DFT results

| formula | system | method | remark | result |
|---|---|---|---|---|
| polar orthorhombic (Pca21) Hf0.5Zr0.5O2 | (101) film at +2% biaxial strain, one quasi-random Hf16Zr16O64 cell, lowest unconstrained path found for polarization reversal in 32 formula units | r2SCAN | not checked against measurements; its saddle is one of uniform reversal | switching barrier Eb 37.7 meV per formula unit |
| zirconium-doped wurtzite Al₀.₇₅Sc₀.₂₅N (6.25% of the cation sites) with 2.08% compensating cation vacancies | (0001) film under -1% biaxial strain, one quasirandom Al₃₂Sc₁₂Zr₃N₄₈ supercell, lowest of the unconstrained polarization-reversal paths found, 48 f.u. reversed | PBEsol | not checked against measurements | switching barrier Eb 60.5 meV per formula unit |
| o-ZrO₂ (Pca2₁, polar) with 3.12% of O sites vacant and uncompensated | (001) film at +2% biaxial strain, Zr32O62 cell, lowest unconstrained path found for polarization reversal in 32 formula units | PBEsol | not checked against measurements; the path passes a structure below both polar states; a path that begins at a vacancy wasn't tried | switching barrier Eb 17.1 meV per formula unit |
| orthorhombic Pca2_1 Hf₀.₅Zr₀.₅O₂ doped with Si on 6.25% of the cation sites, with uncompensated vacancies on 1.56% of the O sites | cell relaxed to zero stress, single Hf₁₅Zr₁₅Si₂O₆₃ SQS, all units switched together via the tetragonal structure | LDA | not checked against measurements; the tetragonal structure is distorted | switching barrier Eb 47.1 meV per formula unit; energy difference between the reversed and initial states at fixed dopant positions 35.1 meV per formula unit; half the switched polarization along c 47.2 μC/cm2 |
| Hf₀.₅Zr₀.₅O₂ in the polar orthorhombic Pca2_1 structure with Mg replacing 3.12% of the cations and O vacancies on 1.56% (compensating) and 1.56% (uncompensated) of the O sites | zero stress, single Zr₁₆Hf₁₅MgO₆₂ SQS, homogeneous polarization switching via Pbcm, O ions crossing the cation planes | r2SCAN | not checked against measurements | switching barrier Eb 153.6 meV per formula unit; energy difference between the reversed and initial states at fixed dopant positions 7.0 meV per formula unit; half the switched polarization along c 67.8 μC/cm2 |
| beryllium-doped HfO₂ in the polar Pca2_1 phase, Be on 3.12% of cation sites with compensating V_O on 1.56% of O sites | (001) film under +2% biaxial strain, one quasirandom Hf₃₁BeO₆₃ supercell, lowest of the unconstrained polarization-reversal paths found, 32 f.u. reversed | LDA | not checked against measurements; the path passes a structure below both polar states | switching barrier Eb 25.3 meV per formula unit |
| Be and Ti co-doped wurtzite AlN (12.5% and 12.5% of cation sites, respectively) | zero external stress, single Al₃₆Be₆Ti₆N₄₈ SQS cell, concerted ferroelectric switching via layered hexagonal geometry | r2SCAN+rVV10 | not checked against measurements | switching barrier Eb 146.9 meV per formula unit; energy difference between the reversed and initial states at fixed dopant positions -1.0 meV per formula unit; half the switched polarization along c 129.9 μC/cm2 |
| Se-for-anion substituted Pca21 Hf₀.₅Zr₀.₅O₂, 6.25% of the anion sites | zero stress, single Hf₁₆Zr₁₆O₆₀Se₄ SQS, homogeneous polarization switching via Pbcm, O ions crossing the cation planes | HSE06 on r2SCAN+rVV10 geometries | not checked against measurements | switching barrier Eb 68.0 meV per formula unit |